{"compound": "monoclinic Co1 Ga2 O6 Te1", "space_group": "C2/c, #15", "method": "r2SCAN+U", "nearest neighbours (Ga–O) [Å]": 1.82, "nearest neighbours (Te–O) [Å]": 1.99, "nearest neighbours (Co–O) [Å]": 2.03}
{"compound": "C10H12CuN4O6S2", "space_group": "P-1", "method": "r2SCAN+rVV10", "nearest neighbours (C–S) [Å]": 1.72, "nearest neighbours (Cu–O) [Å]": 1.93}
{"compound": "Ba2SrGa2Sn2", "space_group": "Immm", "method": "r²SCAN", "nearest neighbours (Ga–Ga) [Å]": 2.40, "nearest neighbours (Ga–Sn) [Å]": 2.73, "nearest neighbours (Ba–Sn) [Å]": 3.55, "nearest neighbours (Sr–Ga) [Å]": 3.62}
{"compound": "monoclinic Bi1 Cr1 Mg1 O5", "space_group": "P2₁/c, #14", "method": "r2SCAN+U", "nearest neighbours (Cr–O) [Å]": 1.68, "nearest neighbours (Mg–O) [Å]": 2.02, "nearest neighbours (Bi–O) [Å]": 2.15}
{"compound": "Er6Ni2Ga", "space_group": "Immm", "method": "r²SCAN", "nearest neighbours (Ni–Ni) [Å]": 2.37, "nearest neighbours (Er–Ni) [Å]": 2.67, "nearest neighbours (Er–Ga) [Å]": 2.95}
{"compound": "monoclinic Ac5 O12 Ru2", "space_group": "C2/m, #12", "method": "r²SCAN", "nearest neighbours (Ru–O) [Å]": 1.94, "nearest neighbours (Ac–O) [Å]": 2.50}
{"compound": "monoclinic Ce1 Cu2 Se4 Tl2", "space_group": "C2/m, #12", "method": "r2SCAN+rVV10", "nearest neighbours (Cu–Se) [Å]": 2.44, "nearest neighbours (Ce–Se) [Å]": 2.85, "nearest neighbours (Tl–Se) [Å]": 3.24}
{"compound": "Zr7Ir3", "space_group": "P63mc", "method": "r²SCAN", "nearest neighbours (Zr–Ir) [Å]": 2.65}